Computed values

[GGA-PBEsol] Ni2 Pd1 Si8 Ti5 (#6): mean interatomic distance between palladium and its 6 nearest neighbouring atoms = 2.471 Å, mean interatomic distance between nickel and its 6 nearest neighbouring atoms = 2.395 Å